gaseous HfCp(OMe)3⁺, doublet, cation of: (cyclopentadienyl)trimethoxohafnium / ωB97X-D3(BJ) / shortest center-to-ligand Hf-C distance: 2.636 Å / center-to-ligand d_max(Hf–C): 2.702 Å / shortest center-to-ligand Hf-O distance: 1.896 Å / center-to-ligand d_max(Hf–O): 1.909 Å / smallest Cp–Hf–O bond angle: 99 degrees / ∠(Cp–Hf–O)_max: 114 degrees
gaseous HfCp2Cl2⁻, doublet, anion of: dichlorobis(cyclopentadienyl)hafnium / ωB97X-D3(BJ) / shortest center-to-ligand Hf-C distance: 2.433 Å / center-to-ligand d_max(Hf–C): 2.543 Å / distance from central Hf to ligand Cl: 2.538 Å / θ(Cl–Hf–Cl): 88 degrees / minimum Cl–Hf–Cp angle: 106 degrees / max ∠(Cl–Hf–Cp): 107 degrees